Calculated properties

Task: estimate the r2SCAN+rVV10 result for CdIn4SSb4 in R3m, no. 160.
Answer: density 5.51 g/cm³, energy above competing phases 36 meV/atom, cohesive energy 2.90 eV/atom and states at Fermi level 0.00 per eV per atom

Q: What does r2SCAN+rVV10 give for LaRhSn in P-62m?
A: The bulk modulus is 104 GPa.

Task: estimate the r2SCAN+U result for Mg5ZnO6 in C2/m.
Answer: calculated least direct gap 4.84 eV

Task: estimate the HSE06 hybrid DFT result for Ag2GeMgO4 in I-4, no. 82.
Answer: lattice thermal conductivity along a at 300 K by the Boltzmann equation in HSE06 1.09 W/(m K), lattice thermal conductivity along b at 300 K by the Boltzmann equation in HSE06 1.09 W/(m K), lattice thermal conductivity along c at 300 K by the Boltzmann equation in HSE06 0.94 W/(m K), free path beyond which half of the heat is carried at 300 K by the Boltzmann equation in HSE06 3.6 nm, mean lattice thermal conductivity with one isotope of each element at 300 K by the Boltzmann equation in HSE06 1.04 W/(m K) and share of the heat-carrying phonons' scattering that is by four-phonon collisions at 300 K by the Boltzmann equation in HSE06 36.1 %